First-principles data

amorphous oxide with a metal composition of In:Ga:Zn = 2:3:1, O atom (bonded to 1 In and 2 Ga; 2.35 Å from the defect) at interstitial H (charge -1; as H on metal; nearest metals Ga at 1.6 Å, Ga at 2.3 Å, Ga at 2.5 Å, Ga at 2.7 Å and Ga at 3.0 Å) | LAK on r2SCAN geometries (remark: such values missed their lab check; a learned potential made the glass; usually not the lowest form at this charge) | ¹⁷O quadrupole coupling constant (C_Q) 6.08 MHz
slab of Si(110) whose top-layer atoms are each capped with one H, etch step (*Si)(*SiH)2SiH + NF2(g) → (*Si)(*SiH)2Si• + NHF2(g) (NF2• taking H), 1.25 nm² surface cell | HSE06-D3(BJ)//r2SCAN+rVV10 (remark: its k-points omit Γ, so the gap may be too wide) | computed Eg of the thin slab before reaction, surface states included 2.51 eV | HOMO level of the slab before the etch step (E_vac = 0) -5.54 eV | pre-reaction lowest unoccupied energy level of the slab with respect to vacuum -3.03 eV | computed thin-slab band gap including surface states at the transition state 1.57 eV | computed electronic band gap of the thin slab model at the end of the step, including surface states, with any evolved gas removed 1.57 eV | vacuum-referenced energy of the slab's highest occupied state after reaction and desorption of any volatile product -5.28 eV
reaction SiH₃Cl* → SiH₃* + Cl* on Si-terminated NiSi₂(111) precovered with 5.2 CH₂CHCH₂ per nm², surface cell area 1.15 nm² | RPBE//rev-vdW-DF2 (remark: the surface itself rearranges; the layer has a lower arrangement that the search missed; the layer rearranges into a higher form than its reference, and a lower one may exist; the search may have missed a lower arrangement of the layer; only an estimate, as no saddle converged; the reactant is unbound in this method, so this means little) | forward activation barrier from the adsorbed reactant 3.10 eV
CHCOH adsorbed on Rh(100) | rev-vdW-DF2 | change in zero-point vibrational energy (ZPVE) upon adsorption 0.07 eV | net Bader charge of the adsorbate -0.27 e | work function shift on adsorption at 1 adsorbate per 1.16 nm² -0.12 eV | highest adsorbate normal-mode frequency (harmonic approximation) 3550 cm⁻¹
SiH₃SiH₂SiH₂–H bond-breaking step Si₃H₈* → SiH₃SiH₂SiH₂* + H* on Si-terminated CoSi₂(111) with 0.7 iPr-dad nm⁻² preadsorbed, 1.49 nm² cell, iPr-dad: 1,4-diisopropyl-1,4-diazabutadiene | r2SCAN+rVV10//rev-vdW-DF2 (remark: the same calculation in rev-vdW-DF2 missed its lab check on clean surfaces' barriers) | forward activation barrier from the adsorbed reactant 0.41 eV | apparent activation energy relative to the gas-phase reactant -0.24 eV
the aqueous cleavage of the Sc-O bond of Sc(OH)2(H2O)-OSi(OH)3 (a cluster model of a silicate of Sc) by H2O2 (keeping its O-O bond), 3 further explicit waters, etchant at 1 mol/L, an alternative to the lowest path found, a path on which the metal first binds the new group | LC-ωPBE-D3(BJ)/SMD//B3LYP-D4 (remark: this method missed its lab check; rough, as a constrained structure stands in for a saddle; the metal has fewer neighbors than in many solids, so may react far more easily than its film; the metal may hold too few waters; ωB97M-V's barriers on metals are below measured ones; forms with a further bridge, which can be much lower, were left out) | activation free energy at 25 °C (largest rise from the reactants or any earlier minimum) 57.0 kJ mol⁻¹
antiparallel bilayer of GaSe-type AlSe midway between AbbA BaaB and AbbA CbbC stacking, stacking listed bottom to top, anions in uppercase | r2SCAN+rVV10 (remark: not checked against measurements) | E − E(AbbA BaaB) 13.07 meV per unit cell | interlayer spacing d (between the facing atomic planes) 3.496 Å
In at the Σ7 (321)[-111] symmetric tilt grain boundary in bcc Mo, Γ = 1/0.93 atoms/nm² | PBEsol (remark: only its sign in r2SCAN was checked against measurements) | Rice-Wang change in work of separation per solute atom, solute left in its as-cleaved position (negative if embrittling) -1.08 eV
bare Al(111) facet, reaction OMe* + H* → MeOH (ligand's removal by adsorbed hydrogen; following MeOH → OMe* + H*), 1.10 nm² surface cell | rev-vdW-DF2//r2SCAN+rVV10 (remark: not checked against measurements) | reaction energy including product desorption 1.00 eV | ΔEr to the adsorbed product state, prior to desorption 0.49 eV | E_des (product) 0.51 eV
β-Ga2O3 (C2/m), Fe on Ga's site next to interstitial Li, charge +1, spin 5/2, on the Ga site with 6 O at a mean 2.00 Å, about C1 symmetry, nucleus: O with 2 Ga at 1.84 Å and 1 Fe at 1.95 Å, 1.95 Å from the atom with the most spin | PBEsol on HSE06 geometries | ¹⁷O hyperfine coupling (Axx + Ayy + Azz)/3 -16.8 MHz | uniaxial hyperfine constant b of the oxygen-17 nucleus (A∥ = a + 2b) -1.38 MHz | nuclear quadrupole coupling constant of ¹⁷O 5.42 MHz | integrated spin magnetization in the atom's Voronoi volume 0.153 electrons
amorphous indium zinc oxide with an atomic In:Zn ratio of 5:1, In atom (with a share of the trapped electrons; neighbours O at 2.19, 2.24, 2.40 and 2.50 Å; nearest metal Zn at 2.62 Å; 1.8 Å from the defect) at an O vacancy with one H 2.8 Å away (charge -1; as H on metal; the missing O was bonded to 2 In and 1 Zn; the metals nearest to the vacant site are In at 1.8 Å, Zn at 1.9 Å, In at 2.5 Å, Zn at 2.7 Å and In at 3.6 Å) | r2SCAN (remark: not checked against measurements; a learned potential made the glass; it may ionize in a larger cell; metals trap two of the electrons, and in HSE06 such forms are almost never as stable as charge +1; without the cell's charged background, about 0.2 eV higher per unit of positive charge; with the core hole its sign may differ) | In 1s XPS binding energy shift (initial-state approximation) referenced to the mean of all In sites in the defect-free film 0.27 eV | initial-state indium 1s core-electron binding energy minus that of the same atom without the defect 0.20 eV
Ge(100)-(2×1), with one H on each dimer atom, etch step Br(g) → Br (on its neighbour Ge), with none of the surface's bonds parted (the first reaction of Br• near the Ge-Ge back bond of (*Ge)GeBr3; once the site has reacted with 2 HBr), 1.28 nm² cell | rev-vdW-DF2//r2SCAN+rVV10 (remark: r2SCAN+rVV10 missed its lab check on barriers; a barrierless path may exist; a lower path may exist; another bond may react more easily; its electronic state is in doubt; semilocal DFT tends to lower or remove radicals' barriers; the etchant has already bound at the start; the saddle may be that of another motion; without the halogen atom's spin-orbit coupling) | transition state energy with respect to the separated reactants -1.06 eV
adsorbate-free (100) surface of Si₀.₅Ge₀.₅ with p(2×2)-ordered tilted dimers, Si atom (in Cl5Si2; bonded to 2 Cl and Si, and to Ge of the surface) of reacted Si2Cl6 (split into Cl5Si2 (on Ge) and Cl (on Si)), coverage 0.82 × 10¹⁴ cm⁻² | r2SCAN on r2SCAN+rVV10 geometries (remark: one random arrangement of the alloy; other products may be lower) | ground-state Bader charge of Si 1.62 e | Bader charge of Si with the core hole (hole charge included) 0.61 e | ΔN_Bader of the adsorbate (core-hole state minus ground state, overestimates charge transfer) 0.64
bare (101) surface of anatase TiO₂, ordered monolayer of the phosphonic acid C12H24F3O3P (R-PO(OH)2 → RPO3H* + H*, R = 12,12,12-trifluorododecyl, H* on a surface anion), grafting density 2.58 molecules/nm², 1 per simulation cell | optB88-vdW on rev-vdW-DF2 geometries (remark: this kind of calculation missed its lab check; such changes were mostly too negative) | Φ_coated − Φ_uncoated (step in E_vac at zero band bending) -1.13 eV
aqueous cleavage of the Si-O bond of Si(OH)3-OH by acetic acid, 3 extra explicit H2O, [etchant] = 1 M, associative pathway | ωB97M-V/SMD//B3LYP-D4 (remark: this method missed its lab check) | electronic energy of the adduct intermediate relative to the separated reactants -13.2 kJ mol⁻¹
monoclinic ordered Sc₀.₁₂₅Al₀.₈₇₅N (Cm), Nb_Al, alloy with ordered site occupancy, 2a crystallographic site with 4 adjacent nitrogen atoms, 1.91 Å away on average | r2SCAN | Bader charge on Nb for defect charge state q = +2 2.41 e | Bader charge on Nb for defect charge state q = +1 2.08 e | Bader charge on Nb for defect charge state q = 0 1.74 e | Bader charge on Nb for defect charge state q = -1 1.41 e | Bader charge on Nb for defect charge state q = -2 1.03 e
amorphous oxide with a metal composition of In:Ga:Zn = 1:3:6, Ga atom (bonded to 4 O; 3.63 Å from the defect) at an O vacancy (charge +2; the missing O was bonded to 2 Ga and 2 Zn; nearest metals Zn at 2.1 Å, Ga at 2.5 Å, Zn at 2.5 Å, Ga at 3.3 Å and Ga at 3.3 Å) | HSE06 on r2SCAN geometries (remark: such values missed their lab check; a learned potential made the glass; includes a lasting rearrangement of the glass) | nuclear quadrupole coupling constant C_Q of ⁷¹Ga -18.9 MHz
hexagonal niobium disilicide (P6₂22), vacancy-assisted Pd migration, substituting for Nb, as a complex with a vacant Nb site | r2SCAN (remark: this method missed its lab check; an upper bound) | activation energy for diffusion with a frozen-in vacancy concentration 4.50 eV
cluster of 6 Bi atoms on W(110) precovered with 0.5 ML of O at threefold sites in a (2×1) pattern, non-reacted adsorption configuration | RPBE (remark: the same calculation in r2SCAN+rVV10 missed its lab check; the flat form isn't level) | energy of the heaped or upright form relative to the flat-lying form 0.11 eV
MgZn3Se4 (P-43m), Sr on Zn's site, an ordered alloy, with the pure elements as reservoirs | rev-vdW-DF2 with HSE06 band edges (remark: not converged with the cell's size; not checked against measurements) | E_form (EF at midgap) -1.25 eV | equilibrium charge state for a mid-gap Fermi level 0.00 e
W in place of Si at the coincidence-lattice heterointerface of C54 TiSi₂(001) and body-centred cubic Ta(110), one solute per 1.18 nm² of interface, 6:15 commensurate surface cells, twist angle 10.7°, in-plane strains of 1.6% and 0.2% in Ta, axes chosen so that a < b < c | r2SCAN (remark: this method missed its lab check; an idealized interface, with no sites tried inside the Ta; the conductor would break within itself first) | Rice-Wang change in cleavage work per impurity atom (negative when embrittling), impurity left on the Ta side of the cleaved interface 2.22 eV | change in work of separation per unit area (solute on the Ta fracture surface) 0.30 J m-2
α-niobium dioxide (I4₁/a), Moᵢ | DD-RSH-CAM (remark: this charge state isn't settled) | shortest Mo–O bond length, q = +4 2.08 Å | shortest Mo–O bond length, q = +2 2.07 Å
monoclinic boron carbide (Cm), Arᵢ, chemical potentials referenced to the elemental phases | r2SCAN with HSE06 band edges (remark: a lower state may be missing; the guest may have taken a host atom's site; not checked against measurements) | E_form (EF at midgap) 11.77 eV | equilibrium charge state for a mid-gap Fermi level 0.00 e
cubic SrTiO3 (Pm-3m), Re on Ti's site, in the growth that favours it most, with chemical potentials relative to the elements of 0 eV for Re and -5.42 eV for Ti | r2SCAN with HSE06 band edges (remark: not checked against measurements) | charge-state +3 formation energy (EF at the VB maximum) -7.08 eV | charge-state +2 formation energy (EF at the VB maximum) -5.00 eV | charge-state +1 formation energy (EF at the VB maximum) -2.75 eV | charge-state 0 formation energy (EF at the VB maximum) -0.35 eV | charge-state -1 formation energy (EF at the VB maximum) 3.12 eV | charge-state -3 formation energy (EF at the VB maximum) 9.18 eV
bare hexagonal La₂O₃(0001), ordered monolayer of the alcohol C10H5F17O (R-OH → RO* + H*, R = 1H,1H,2H,2H-perfluorodecyl, H* on a surface anion), grafting density 2.99 molecules/nm², 2 per simulation cell | rev-vdW-DF2 (remark: this kind of calculation missed its lab check; such changes were mostly too negative; includes a rearrangement of the surface) | Φ_coated − Φ_uncoated (step in E_vac at zero band bending) -0.48 eV
ML HfS₂ atop polar ML CuGaP₂Se₆, commensurate √3×√3/1×1 stack, 30° relative rotation, matching strain applied to the polar layer, its dipole moment directed away from HfS₂, which faces its copper-free side | rev-vdW-DF2 with spin-orbit coupling (remark: not checked against measurements) | computed energy band gap 0.4 eV
TaN (P-62m), Ti migration by the interstitial mechanism | r2SCAN | q_Bader(Ti) at the transition state 0.93 e | transition-state titanium magnetic moment 0 Bohr magnetons | relaxation volume at the saddle point 19.0 Å3 | d_min(Ti-N) at the TS 1.87 Å | d_min(Ti-Ta) at the TS 2.16 Å
bare GaAs(111)A(2×2) slab, reaction AsH2C(CH3)3(g) → AsHC(CH3)3* + H* (dissociative adsorption; AsHC(CH3)3 goes to the Ga atom and H to the As atom) at two bonded surface atoms (bare Ga and bare As), 1.66 nm² surface cell | RPBE//r2SCAN+rVV10 (remark: not checked against measurements) | adsorption energy before reaction (negative if bound) 0.04 eV | product energy referenced to the separated reactants 0.26 eV
gas-phase ligand-exchange reaction RhH₂F₄ + BH₃ → RhH₃F₃ + BH₂F | ωB97X-D3(BJ) (remark: a species has a lower, rearranged form; a species is a high-lying quartet, not what would really form) | Rh–F interatomic distance for the bond that reacts in the first reactant 1.81 Å | BO_Mayer(Rh–F) of the reacting bond in reactant 1 0.91 | Hirshfeld charge q_Rh in reactant 1 0.77 e
gaseous Rh(CH3O)2Cl | PBE0-D3(BJ)//ωB97X-D3(BJ) | spin-splitting energy E(S = 1) − E(S = 0) 11.1 kJ mol⁻¹
monoclinic HfO₂(-111) surface, hydroxylated to 2.3 terminal OH nm⁻² and 2.3 bridging OH nm⁻², with 2.3 H₂O nm⁻², reaction O-H* + Ti(OiPr)4 → O-Ti(OiPr)3* + iPrOH (first ligand exchange), 1.31 nm² surface cell | r2SCAN+rVV10 | net charge of the reacting H atom from Bader analysis of the transition state 0.63 e | net charge of the reacting Ti atom from Bader analysis of the transition state 2.32 e
PdSi (Pnma), free-standing 0.61 nm thick (001) film, 8 atomic layers, both faces Si-terminated and cut 0.73 Å above the next Pd layer | RPBE on rescaled r2SCAN geometries | density of states at the Fermi level 0.530 states/(eV atom)